Within r2SCAN+rVV10, a surface O atom (bonded to 3 Sn; 2.2 Å below the surface's top heavy atom; one of 6 alike) of hydroxylated rutile SnO2(110), with 4.7 terminal OH and 4.7 bridging OH per nm² is found to have a shortest O–Sn bond length of 2.04 Å and a maximum O–Sn bond length of 2.08 Å.

Si₃Ge (P-4m2) containing 1.5×10²¹ Al atoms/cm³ in place of 12.5% of the Ge atoms (periodically doped ordered alloy, neutral impurities, r2SCAN cell parameters from before doping, excluding SOC) was studied in LAK on r2SCAN geometries (remark: not checked against measurements), where its rms hole–defect scattering matrix element of the dopant multiplied by supercell volume Ω, for q = 0.81 Å⁻¹ at 0.34 eV from the valence band maximum equals 96 eV Å³.

Within RPBE, a single Au adatom on Ru(0001), with a full layer of H in fcc hollows (unreacted with the surface) (remark: the same calculation in r2SCAN+rVV10 missed its lab check; rests on an intact structure that is metastable against reacting with the surface) is found to have a binding energy relative to the free atom (positive = bound) of 1.27 eV.

an O vacancy with added H near the interface of orthorhombic Hf0.5Zr0.5O2(100) on amorphous SiO2 (0.7 Å from interface 1, on the orthorhombic Hf₀.₅Zr₀.₅O₂ side) was studied in HISS (remark: one site in one model; not checked against measurements), where its energy released on binding a free H atom, with the defect in charge state +1 both before and after equals 3.71 eV, its energy released on binding a free H atom, with the defect in charge state 0 both before and after equals 3.40 eV and its binding energy (positive if bound) relative to a free H atom (Fermi level at the CBM of orthorhombic Hf0.5Zr0.5O2) equals 3.40 eV.

octafluorocyclobutane adsorbed on hydroxylated α-Al2O3(0001), with 15.3 bridging OH per nm² (coverage 0.73 × 10¹⁴ cm⁻², molecular state) was studied in HSE06-D3//r2SCAN+rVV10 (remark: not checked against measurements), where its adsorption energy, defined as E(adsorbate/surface) − E(surface) − E(free adsorbate) equals -0.36 eV.

the gas-phase dissociative ionization e⁻ + VCp → V⁺ + Cp + 2 e⁻ was studied in PBE0-D3(BJ)//ωB97X-D3(BJ) (remark: not checked against measurements), where its reaction threshold energy from thermochemistry at 0 K equals 10.28 eV.

Within r2SCAN-D4//PBE0-D3(BJ), the gas-phase reaction SeH(vinyl) → SeH2 + C2H2 (remark: not checked against measurements) is found to have a reaction enthalpy at 298 K of 150.4 kJ mol⁻¹.

Within HSE06, Mo₃Re₂C (molybdenum rhenium carbide) (space group No. 213) (r2SCAN-relaxed structure) is found to have a ρλ at constant λ of 19.8 ×10⁻¹⁶ Ω m².

Vacancy-mediated migration of Ge in RuAl intermetallic (space group No. 221) (substituting for Al, as a complex with a vacant Al site) was studied in optB86b-vdW on r2SCAN geometries (remark: the same calculation in r2SCAN missed its lab check; a structure wasn't relaxed in its final electronic state; an upper bound; the vacancy wasn't relaxed in its final electronic state), where its Q at fixed vacancy concentration equals 2.88 eV.

Within ωB97M-V/C-PCM//B3LYP-D4 with no outer waters, [Ru(H₂O)₆]²⁺ + C₆H₄N₃⁻ = [Ru(C₆H₄N₃)(H₂O)₅]⁺ + H₂O (aqueous) (ligand, in any protonation state: benzotriazole) (remark: the same calculation in ωB97M-V/SMD missed its lab check) is found to have a log K for binding at 25 °C of 17.5.

Within r2SCAN, the (213)-twinned interface between two C11b MoSi₂ crystals (remark: not checked against measurements) is found to have an interfacial work of separation of 3.96 J/m^2.

Within HISS, interstitial Ag in alpha-quartz SiO2 (space group P3221) (net spin 0 μB at charge +1 and 1 μB at charge 0) (remark: one charge is never the lowest (negative U); such values missed their lab check) is found to have an E_rel (q = +1, from the q = 0 geometry) of 2.59 eV and an E_rel (q = 0, from the q = +1 geometry) of 1.32 eV.

gaseous GeI3 (name: triiodogermyl radical) was studied in binary-encounter-Bethe (BEB) theory on Hartree-Fock orbitals with an ωB97M-V threshold (remark: not checked against measurements), where its total ionization cross section at an incident electron energy of 10 eV equals 0.266 Å², its total ionization cross section at an incident electron energy of 12 eV equals 1.96 Å², its total ionization cross section at an incident electron energy of 15 eV equals 5.74 Å², its total ionization cross section at an incident electron energy of 20 eV equals 10.7 Å², its total ionization cross section at an incident electron energy of 30 eV equals 15.9 Å² and its total ionization cross section at an incident electron energy of 50 eV equals 18.7 Å².

the third transition state in the aqueous cleavage of the Si-Si bond of Si(SiH3)(OH)F-SiH3 (a cluster model of silicon) by F⁻ (3 further explicit waters, etchant at 1 mol/L, associative path; at this point: 2 H transfers) was studied in ωB97M-V/SMD//B3LYP-D4, where its IAO net charge q(Si) of the central atom equals 1.63 e and its intrinsic atomic orbital (IAO) charge of the departing silicon equals -0.02 e.

An O atom (bonded to 2 In and 1 Zn; 2.95 Å from the defect) at interstitial H (charge -1; as H on metal; nearest metals In at 1.9 Å, In at 2.0 Å, In at 2.2 Å, Zn at 2.9 Å and In at 3.5 Å) in amorphous multicomponent oxide with In, Ga and Zn cations in a mole ratio of 5:1:6 was studied in r2SCAN (remark: such values missed their lab check; a learned potential made the glass; usually not the lowest form at this charge; includes a lasting rearrangement of the glass), where its NQCC C_Q for ¹⁷O equals 4.87 MHz and its quadrupolar asymmetry parameter ηQ equals 0.80.

Within rev-vdW-DF2, Rh(cyclo[CCHCHCHCH])(C₂H₄)₂ on Rh(211) is found to have a nearest-neighbor distance from adsorbate Rh to surface Rh of 2.65 Å, a shortest adsorbate-to-substrate C–Rh bond distance of 2.08 Å, a shortest adsorbate-to-substrate H–Rh bond distance of 1.94 Å, a maximum Rh-C bond length within the adsorbate of 2.21 Å, a C–H bond distance in the adsorbate of 1.15 Å and a longest C–C bond in the adsorbed species of 1.49 Å.

Within PBE0-D3(BJ)//ωB97X-D3(BJ), the gas-phase dissociation SnCl4(py) → SnCl3(py) + Cl (py: pyridine) (remark: not checked against measurements) is found to have a dissociation energy at 0 K of 3.29 eV.

the CH₂C(C)NH₂/Co(0001) adsorption system was studied in RPBE//rev-vdW-DF2 (remark: the same calculation in rev-vdW-DF2 missed its lab check), where its formation energy referenced to gas-phase CH₄, NH₃ and H₂ equals 4.77 eV.

gaseous TeMe(CF3) (name: methyl(trifluoromethyl)tellurium) was studied in CCSD(T)//ωB97X-D3(BJ) (remark: not checked against measurements), where its vertical ionization energy equals 8.80 eV, its adiabatic ionisation potential (AIP) equals 8.66 eV, its AEA equals 0.44 eV and its E(neutral) − E(anion) at the anion's equilibrium geometry equals 1.52 eV.

Within r2SCAN+rVV10, an isolated slab with 8 metal-atom layers built from bulk ferroelectric Pca21 ZrO₂ in the (111) orientation (polar along c, each face carrying 4 × 2 F in place of 4 O per 46 Å²) (remark: not checked against measurements) is found to have a ⟨q_Bader⟩ of cations in cation layer 1 (numbered from the surface that P points to) of 2.75 e, a ⟨q_Bader⟩ of cations in cation layer 2 (numbered from the surface that P points to) of 2.69 e, a ⟨q_Bader⟩ of cations in cation layer 3 (numbered from the surface that P points to) of 2.68 e, a ⟨q_Bader⟩ of cations in cation layer 4 (numbered from the surface that P points to) of 2.68 e, a ⟨q_Bader⟩ of cations in cation layer 5 (numbered from the surface that P points to) of 2.69 e and a ⟨q_Bader⟩ of cations in cation layer 6 (numbered from the surface that P points to) of 2.68 e.

Within HSE06, a vacancy of Si in HfSiO4 (space group I41/amd) (net spin 3 μB at charge +1 and 2 μB at charge 0) (remark: the same atoms are lower as another defect; the spin is unsure; the carrier changes its orbital on the way; a real capture probably passes through an excited state; such barriers missed their lab check, and real ones can be far lower) is found to have a ΔEb for h⁺ capture (Marcus), initial charge state 0 of 0.01 eV.

Within r2SCAN+rVV10//rev-vdW-DF2, HF on the silicon-terminated PtSi(011) surface, Miller index referred to axes b < a < c (remark: the same calculation in rev-vdW-DF2 missed its lab check on binding energies) is found to have a ΔG of adsorption at 200 °C and a pressure of 10 Pa, harmonic adsorbate model of 0.67 eV, a ΔG of adsorption at 300 °C and a pressure of 10 Pa, harmonic adsorbate model of 0.85 eV and a ΔG of adsorption at 400 °C and a pressure of 10 Pa, harmonic adsorbate model of 1.04 eV.

Within r2SCAN, an O atom (bonded to 2 In, 1 Ga and 1 Zn; 3.47 Å from the defect) at an O vacancy holding two H (charge +2; as one H on metal and a hydroxyl; the missing O was bonded to 1 In and 3 Zn; nearest metals Zn at 1.7 Å, Zn at 2.2 Å, Zn at 2.2 Å, In at 2.5 Å and Zn at 3.0 Å) in amorphous multicomponent oxide with In, Ga and Zn cations in a mole ratio of 2:1:3 (remark: such values missed their lab check; a learned potential made the glass) is found to have a NQCC C_Q for ¹⁷O of -2.71 MHz and a quadrupolar asymmetry parameter ηQ of 0.87.

Within PBEsol, the band of the O-H stretch of OH bonded to Si (the higher in wavenumber of 2 such; one mode per cell) on a-Si₂N₂O surface model with a mixed termination of NH₂ at 1.7/nm², OH at 3.4/nm² and NH at 3.4/nm² (in-plane cell area of 1.2 nm²) (remark: not checked against measurements; one small patch, and a learned potential made the glass; rough, from few k-points) is found to have an IR band intensity per simulation cell (sum over both field directions parallel to the surface) of 210 km/mol.

the reaction Al(O₂CH)₃(g) → Al(O₂CH)₂(g) + O₂CH(g) was studied in PBE0-D3(BJ)//ωB97X-D3(BJ) (remark: not checked against measurements), where its dissociation energy at 0 K equals 5.71 eV.

an isolated pair of neutral H and B atoms (lowest electronic state found, relative to the separate atoms) was studied in scalar-relativistic MP2 (remark: not checked against measurements), where its potential energy of interaction with the atoms 0.05 Å apart equals 1125.8 eV, its potential energy of interaction with the atoms 0.07 Å apart equals 733.5 eV, its potential energy of interaction with the atoms 0.1 Å apart equals 452.9 eV, its potential energy of interaction with the atoms 0.125 Å apart equals 330.1 eV, its potential energy of interaction with the atoms 0.15 Å apart equals 252.9 eV and its potential energy of interaction with the atoms 0.2 Å apart equals 162.9 eV.

Within r2SCAN+rVV10, the etch step (*Ge)2(*GeH)GeH + H2O(g) → (*Ge)2(*GeH)Ge(OH) + H2(g) (H2O replacing H) on H-terminated Ge(100)-(2×1) (one H per dimer atom) (simulation cell of 1.28 nm²) (remark: this method missed its lab check on barriers) is found to have an Ea (from the adsorbed state) of 1.86 eV, an energy of the transition state with respect to the infinitely separated reactants of 1.59 eV, a backward activation energy Ea,b (adsorbed products as reference) of 1.66 eV and an effective barrier (largest energy rise from an earlier to a later state along the pathway, including desorption) of 1.86 eV.

An N atom (bonded to 2 C and Si, and to Hf of the surface; one of 2 alike) of intact adsorbed SiMe2(NMe2)2 on fluorinated (1̄11) facet of m-HfO₂ (θ_F = 18.3 nm⁻²) (adsorbate coverage of 0.76 per nm²) was studied in HSE06 ΔSCF on r2SCAN+rVV10 geometries (remark: not checked against measurements; the surface is metastable, as it has a lower form; a bond of the surface opens), where its N 1s BE shift referenced to N attached to 2 C and one Si in BDMADMS vapor equals 3.05 eV.

RhH (rhodium hydride) (space group No. 225) was studied in RPBE//rev-vdW-DF2 (remark: not checked against measurements), where its Gibbs free energy of formation at 200 °C from solid Rh and H₂ gas at 1 bar (harmonic approximation) equals 0.201 eV per atom, its Gibbs free energy of formation at 300 °C from solid Rh and H₂ gas at 1 bar (harmonic approximation) equals 0.224 eV per atom and its Gibbs free energy of formation at 400 °C from solid Rh and H₂ gas at 1 bar (harmonic approximation) equals 0.246 eV per atom.

Within ωB97M-V//ωB97X-D3(BJ), the gas-phase dissociation Si(vinyl)4⁺ (rearranged) → Si(vinyl)3 + C2H3⁺ (remark: not checked against measurements) is found to have a 0 K dissociation energy of 5.06 eV.

Within PBEsol, Be-substituted rocksalt MgO (8 Be_Mg per 16-f.u. cell) (zero-stress geometry in P1, lowest-energy atomic arrangement found, axes chosen so that apc ≤ bpc ≤ cpc) (remark: the same calculation in PBEsol on the r2SCAN+rVV10 structure missed its lab check; the rock-salt cell is probably only metastable; the rock-salt cell is far from its ideal form) is found to have an electronic dielectric constant along a of 3.06, an electronic dielectric constant ε∞ along b of 3.04 and a cc component of the high-frequency dielectric tensor ε∞ of 3.06.

Within r2SCAN with semicore states, an O atom (bonded to 1 Ga and 2 Zn at 1.84 to 2.00 Å) in low-density a-InGaZnO₄ model with ρ = 4.75 g·cm⁻³ (sample 8, generated by quenching, no defect introduced) (remark: such values missed their lab check; a learned potential made the glass) is found to have a NQCC C_Q for ¹⁷O of 4.77 MHz.